First-principles data

Crystal	Symmetry	Case	Method	Result
ordered PdSe₀.₇₅S₁.₂₅	No. 156	-	HSE06+D3(BJ)	volume 17.0 Å³ per atom
TiIr	No. 63	-	PET-OMat-S (machine-learned potential)	lowest optical phonon at the zone centre (negative if imaginary) 88.06 cm⁻¹
Ti₂CSi MAX phase	-	+1.5% biaxial strain parallel to (0001), zero out-of-plane strain	PET-MAD-S 1.6 (machine-learned potential)	lowest optical phonon at the zone centre (negative if imaginary) 117.3 cm⁻¹
In₃N₂As	No. 156	-	DFT (PBEsol)	lowest optical phonon at the zone centre (negative if imaginary) 23.08 cm⁻¹
ordered Cs₀.₅Rb₀.₅Li₂As₀.₅P₀.₅	No. 25	-	DFT-LDA	formation energy -0.65 eV per atom
Sr2ZnO2Br2	C2/m	+1% biaxial strain in the (100) plane, other dimensions held	HSE06 hybrid DFT	calculated smallest direct gap 5.092 eV
BaY₂S₂Se₂	No. 66	-	WC	calculated band gap 2.08 eV
Co₆SiGe₂	No. 189	-	MACE-MPA-0 (machine-learned potential)	lowest optical phonon at the zone centre (negative if imaginary) 76.13 cm⁻¹
ordered MgS₀.₂₅Se₀.₇₅	No. 47	-	SevenNet-0 (machine-learned potential)	formation energy -1.26 eV per atom
Sc2GaN3	I4/mmm	+2% biaxial strain in the (001) plane, other dimensions held	DFT (PBEsol)	calculated smallest direct gap 0.467 eV
ZnSiAs2	R3m	+2% biaxial strain in the (11-20) plane, other dimensions held	PET-MAD-S 1.6 (machine-learned potential)	energy relative to the unstrained cell 7.933 meV/atom; mean in-plane stress, positive in tension 2.772 GPa
RuAsTe	No. 14	-	HSE06 hybrid DFT	calculated band gap 1.64 eV